Computed values

Bi₆TeO₁₂ (R-3) by r2SCAN+rVV10 → density 8.97 g/cm³, energy above competing phases 17 meV/atom, cohesive energy 4.05 eV/atom
SiTe (R3m) by r2SCAN+D4 → density 4.98 g/cm³, energy above competing phases 325 meV/atom
ThSbTe (P4/nmm) by r2SCAN+rVV10 → density 8.94 g/cm³, energy above competing phases -50 meV/atom, cohesive energy 5.11 eV/atom, states at Fermi level 0.41 per eV per atom
Ag₃VO₄ (C2/c) by r2SCAN → density 6.30 g/cm³, energy above competing phases -49 meV/atom, cohesive energy 4.34 eV/atom
LaNi2Si (Cmcm) by r2SCAN → density 6.87 g/cm³, energy above competing phases 40 meV/atom, cohesive energy 5.10 eV/atom, states at Fermi level 0.67 per eV per atom
Ho3AsS2 (Immm) by r2SCAN → density 8.09 g/cm³, energy above competing phases 0 meV/atom, states at Fermi level 0.35 per eV per atom
Co2ZnGe (Fm-3m) by r2SCAN → density 9.22 g/cm³, energy above competing phases 52 meV/atom, cohesive energy 3.71 eV/atom, states at Fermi level 0.34 per eV per atom
Sr2ZnSi3 (Imm2) by r2SCAN → density 3.92 g/cm³, energy above competing phases 71 meV/atom, cohesive energy 3.61 eV/atom, states at Fermi level 0.41 per eV per atom